Computed values

Within TASK, CTe2 (Pbcn) (at 1 GPa) (remark: doubtful) is found to have an electron band mass of 0.59 m_0.
Within r2SCAN, zincblende magnesium telluride (at 4.5 GPa) is found to have an electron band mass of 0.36 m_0.
Within HSE06, Hf3SnO8 (Cmmm) is found to have an electron band mass of 0.64 m_0.
Y3GaO6 (Cmc21, No. 36) was studied in PBEsol, where its electron band mass equals 0.46 m_0.
Within LDA, Ga4Al2P3As3 (Pm) (+2.4% uniaxial strain along [100]) (remark: doubtful) is found to have an electron band mass of 0.18 m_0.
NaBiTi2O6 (sodium bismuth titanate) (R3, No. 146) ((0001) biaxial strain, ε = +1.2%) was studied in mBJ (remark: doubtful), where its electron band mass equals 2.04 m_0.
K2HgGeSe4 (I-42m) was studied in TPSS, where its electron band mass equals 0.44 m_0.
Within r2SCAN+D4, C2H6N10O2 (P-1, No. 2) (biaxially strained by +2% in the (001) plane, cell otherwise fixed) (remark: doubtful) is found to have an electron band mass of 4.36 m_0.
CBr4 (carbon tetrabromide) (I-42m, No. 121) (at 1 GPa) was studied in HISS+SOC, where its electron band mass equals 1.05 m_0.
Zn4S2SeTe (Pm) (-2.4% biaxial strain in the (001) plane) was studied in LDA, where its electron band mass equals 0.14 m_0.
Cs2Se5 (C2/m, No. 12) was studied in PBEsol, where its electron band mass equals 0.30 m_0.
Sr3Ca3HfO8 (C2/m, No. 12) (uniaxially strained by -1% along [001]) was studied in r2SCAN, where its electron band mass equals 0.68 m_0.
Within vdW-DF-cx, MgZn2Cl6 (C2/m, No. 12) (biaxially strained by -2.25% in the (001) plane, cell otherwise fixed) (remark: doubtful) is found to have an electron band mass of 0.45 m_0.
Within HSE06, Li2BaGeS3Se (Cm, No. 8) is found to have an electron band mass of 0.41 m_0.
Sr2Bi2O7 (C2/m, No. 12) was studied in HSE06, where its electron band mass equals 0.51 m_0.
Within r2SCAN, C6H6BFO2 (P21/c, No. 14) (biaxially strained by +2% in the (010) plane, cell otherwise fixed) (remark: doubtful) is found to have an electron band mass of 3.21 m_0.